First-principles data

Within r2SCAN, Ca₂Ir₅Ga₄ intermetallic (#69) is found to have an Ir 5d orbital occupancy per atom of 8.2, a barycentre of the filled part of the Ir 5d band referenced to the Fermi energy of -2.40 eV, a Ga 4s orbital occupancy per atom of 1.2, a barycentre of the filled part of the Ga 4s band referenced to the Fermi energy of -7.02 eV, a Ga 4p orbital occupancy per atom of 2.3 and a barycentre of the filled part of the Ga 4p band referenced to the Fermi energy of -3.46 eV.
K₂PdBr₂Cl₂ (#25) was studied in r2SCAN+rVV10, where its formation energy from the elements equals -1.49 eV/atom.
Experimentally, CaSO4·2H2O (C2/c) has a density of 2.3 g/cm³ (selenite (gypsum), 290 K). Within r2SCAN+rVV10, gypsum (CaSO₄·2H₂O) is found to have a ΔE_hull of 2 meV atom⁻¹, a cohesive energy of 4.40 eV/atom and a volumetric mass density of 2.39 g/cm^3.
Within r2SCAN, NiGe (P63/mmc) is found to have an unscreened Drude plasma energy of 7.39 eV, a lowest unscreened intraband plasma energy over electric-field directions of 5.82 eV, a lowest plasmon energy ħω_pl of 18.62 eV, a localised surface plasmon Q factor (−ε_1/ε_2) for 633 nm light of 0.11, a solar-weighted absorptance of an optically thick sample of 34 % and a visible light transmission (VLT) through a 10 nm film of 27 %.
Within r2SCAN, CaRuBN (#129) is found to have a saturation magnetisation μ_0M_s of 0.13 T and a spin polarization of the density of states at the Fermi level of -1 %.
Within r2SCAN, Mg2Au5Al (Pbam) is found to have a N(E_F) including spin-orbit coupling of 0.25 per eV per atom.
YIn(BO₃)₂ (#148) was studied in r2SCAN with spin–orbit coupling, where its valence-band spin-splitting energy equals 0.00 meV, its valence-band spin-splitting constant equals 0.00 eV Å, its spin splitting of the conduction band equals 0.00 meV and its spin-splitting coefficient α for conduction electrons equals 0.00 eV Å.
kasolite (PbUSiO₆·H₂O) was studied in r2SCAN, where its shortest H–O bond length equals 0.97 Å, its shortest Si–O bond length equals 1.62 Å, its shortest U–O bond length equals 1.83 Å and its shortest Pb–O bond length equals 2.34 Å.
Within r2SCAN, calcium indium sulfide (CaIn₂S₄) (#63) is found to have a m_e* (DOS) of 0.71 m_e, a conduction band effective density of states N_c at 300 K of 1.5e+19 cm^-3, a splitting between the lowest and second-lowest conduction bands of 1.58 eV, an effective mass of holes of 1.5 m_e, a m_h* (DOS) of 3.2 m_e and a 300 K effective density of valence-band states N_V of 1.5e+20 cm^-3.
NbNiCuAl (F-43m) was studied in r2SCAN, where its unscreened Drude plasma energy equals 4.42 eV, its lowest plasmon energy ħω_pl equals 16.03 eV, its solar-weighted absorptance of an optically thick sample equals 47 %, its visible light transmission (VLT) through a 10 nm film equals 23 % and its mean imaginary dielectric constant ε₂ due to interband transitions at wavelengths of 800 to 2500 nm equals 22.
K2TlCaBr5 (Cmc21) was studied in r2SCAN+rVV10, where its K 3p orbital occupancy per atom equals 6.0, its centre of gravity of the occupied K 3p states with respect to the top of the valence band equals -12.68 eV, its Tl 6s orbital occupancy per atom equals 1.9, its centre of gravity of the occupied Tl 6s states with respect to the top of the valence band equals -3.69 eV, its Tl 6p orbital occupancy per atom equals 0.8 and its Br 4p orbital occupancy per atom equals 5.7.
MnAu₂Zn intermetallic (#123) was studied in r2SCAN, where its abs(m_spin) on Mn (SOC) equals 4.15 μ_B.